Calculated properties

an In vacancy near the interface of Al2O3 on In0.5Ga0.5As(110), 7.0 Å into the In0.5Ga0.5As from interface 2, the lower (110) face of In0.5Ga0.5As against Al2O3, at a site bonded to 4 As | hybrid DFT (HSE06) (remark: one site in one model; one charge is only metastable; the defect moves or rebonds away from this site; this method missed its lab check; includes rebonding) | vertical charge transition level above the In₀.₅Ga₀.₅As VBM (charge +2 → +1) 0.67 eV | energy gained by relaxing the defect in charge state +1 from the geometry of charge state +2 0.92 eV | mass-weighted distortion ΔQ (+2/+1) 32.2 amu^½ Å
near-interface V_In in a pseudomorphic In₀.₅Ga₀.₅As/InP(001) heterostructure, 0.8 Å into InP from interface 1, local environment 2 As + 2 P | hybrid DFT (HSE06) (remark: one site in one model; one charge is only metastable; this method missed its lab check) | vertical charge transition level above the In₀.₅Ga₀.₅As VBM (charge -2 → -3) 0.78 eV | energy gained by relaxing the defect in charge state -3 from the geometry of charge state -2 0.17 eV | vertical charge transition level above the In₀.₅Ga₀.₅As VBM (charge -3 → -2) 0.46 eV | energy gained by relaxing the defect in charge state -2 from the geometry of charge state -3 0.15 eV | mass-weighted distortion ΔQ (-2/-3) 3.0 amu^½ Å